First-principles data

At the r2SCAN level, SrMgZn2In (Imm2) shows a Vzz(Sr) of 2.66 ×10²¹ V/m², an EFG asymmetry (Sr) of 0.32, an unsigned quadrupole coupling constant (QCC) of Sr of 19.6 MHz, a highest ν_NQR(Sr) of 3.24 MHz, a Vzz(Mg) of 1.02 ×10²¹ V/m² and an EFG asymmetry (Mg) of 0.66.